Crystal, Space group, System, Theory, Remark, Result
tetragonal B2 N1 Rh2 Sr1, "I4/mmm, tetragonal", -, optB88-vdW, -, N(E) within ~0.2 eV of EF 0.278 states/eV per atom; G_VRH 69.93 GPa; Hill-averaged Young's modulus 185.1 GPa; C11 225.2 GPa; C12 169.0 GPa; C13 119.4 GPa
CdI2-type VI2, P-3m1, "+3% uniaxial strain along [1-100], other dimensions held", HSE06+D3, -, minimum optical phonon frequency ω_min at the Γ point (imaginary modes negative) 84.69 cm⁻¹
monoclinic Cd2 Cl1 I5 Mn1, "Cm, monoclinic", "under uniaxial strain of +3% in the [100] direction, other dimensions fixed", rVV10, without LO-TO splitting, ω_max(Γ) 186 cm⁻¹
AlB2-type VB2, P6/mmm, +3% uniaxial strain along [0001], r²SCAN, without LO-TO splitting, ω_max(Γ) 949 cm⁻¹
Ba2TlVO6, I4/m, -, r²SCAN, doubtful, ε(0) 90.3
monoclinic As1 P1 Se4 Y6, "C2/m, monoclinic", -, GGA-PBEsol, -, ΔEf -1.83 eV/atom
PdCuSbO, P4/nmm, -, WC, doubtful: it includes the strain energy of another functional's geometry, ΔEf -0.30 eV/atom
tetragonal Cu4 Ru1 Ti3, "P4/mmm, tetragonal", -, OFR2, -, N(E) within ~0.2 eV of EF 0.436 states/eV per atom; spin polarisation of the electronic states near the Fermi level 1.96 %; highest spin moment of any atom 0.351 Bohr magnetons
monoclinic ordered Cs0.5K0.5AgO2, "C2, monoclinic", -, TM, doubtful, me* 1.69 mₑ
Ta5Cu, Cmmm, -, r²SCAN, -, ρ 15.67 g/cm³; mean nearest-neighbor separation 2.779 Å; a 4.481 Å; unit-cell edge length b 10.23 Å; unit-cell parameter c 4.479 Å; d_avg (Ta site to first-shell neighbours) 2.954 Å
trigonal S7 Se3 Sn3 V2, "P3m1, trigonal", -, rVV10, -, minimum optical phonon frequency ω_min at the Γ point (imaginary modes negative) -80.01 cm⁻¹
orthorhombic Cd1 Hg1 Mg1 S3, "Imm2, orthorhombic", -, r²SCAN+D3(BJ)-ATM, -, me* 0.17 mₑ
tetragonal Ga1 O2 S1 Sb1, "P4mm, tetragonal", -, LDA, -, me* 0.30 mₑ
orthorhombic Au1 Sn1 Sr1 Zn2, "Imm2, orthorhombic", -, GGA-PBEsol, -, N(E) within ~0.2 eV of EF 0.437 states/eV per atom; G_VRH 25.83 GPa; Hill-averaged Young's modulus 68.39 GPa; direction-averaged Drude plasma frequency 5.575 eV; mean ρ0 × λ over crystal directions 12.71 10⁻¹⁶ Ω m²; Poisson's ratio (Voigt–Reuss–Hill average) 0.324
LuMn2Si2, I4/mmm, -, GGA-PBEsol, -, minimum optical phonon frequency ω_min at the Γ point (imaginary modes negative) 133.6 cm⁻¹
tetragonal Cu1 Ta3 W2, "P4/mmm, tetragonal", -, SevenNet-l3i5 (machine-learned potential), -, ΔEf -0.07 eV/atom